Simulation summary

Task: estimate the rev-vdW-DF2 result for substitutional S on one Si site 0.6 Å below the Si-terminated C54-TiSi<sub>2</sub>(111) surface (axes a < b < c) (remark: this method missed its lab check on pure metals; the clean surface is partly reconstructed).
Answer: ΔE for host + H<sub>2</sub>S(g) → host with S replacing one Si + H<sub>2</sub>(g) + Si(s) -1.33 eV and segregation energy relative to the equivalent site 4.4 Å below the surface (negative if this site is favored) -1.19 eV

Q: What does RPBE on r2SCAN geometries give for substitutional W on the Ta site in amorphous TaN (mean over sites) (remark: not checked against measurements; a learned potential made the glass)?
A: The substitution energy relative to bulk W and bulk Ta is 1.49 eV.